[HSE06+BSE] AgBC₄PN₃ [R3m], ε_[11-20] = +2.4%, uniaxial: E_B of the lowest-lying direct exciton = 2.865 eV, excitation energy of the lowest-lying bright excitonic state = 3.616 eV
[r2SCAN] Mn₆Te₅S [R32] (remark: not the ground state; doubtful: it relaxed to a cell whose proportions differ from the given one's by over 8%): formation energy = -0.5 eV atom⁻¹
[SevenNet-l3i5 (machine-learned potential)] UH2O4 [Cmce], +3% biaxial strain in the (100) plane, other dimensions held: strain energy E_s = 5.144 meV per atom, average in-plane normal stress (+ tensile, − compressive) = 2.096 GPa
[MACE-MPA-0 (machine-learned potential)] Ru2CoSi [F-43m]: V/N = 13 Å³/atom
[PBEsol] Au2Ga [P63/mmc]: formation energy = -0.1 eV atom⁻¹
[r2SCAN] Ru7Pt [Fmm2], +1% uniaxial strain along [010]: density of states N(E) averaged over approximately E_F ± 0.2 eV = 0.862 states/eV per atom, strain energy E_s = 2.414 meV per atom, uniaxial tensile stress (negative in compression) = 5.673 GPa
[optB88-vdW] CaMgO2 [Pmmn]: effective mass of electrons = 0.36 m0
[r2SCAN] W3Ge [Pm-3n]: V/N = 15 Å³/atom
[r2SCAN+rVV10] TiSiC₂ [R3m]: V/N = 11 Å³/atom
[mBEEF] lead niobium oxide PbNb₂O₆ [Pmma] (remark: doubtful: it includes the strain energy of another functional's geometry): formation energy = -2.6 eV atom⁻¹
[AM05] lithium calcium silver chloride LiCa₂AgCl₆ [R3], (0001) in-plane biaxial strain of -1%: V/N = 24 Å³/atom
[r2SCAN] Ca-Ni-Al compound Ca₄Ni₄Al [C2/m]: min. Ni–1NN distance = 2.306 Å, longest Ni bond length in the first coordination shell = 2.614 Å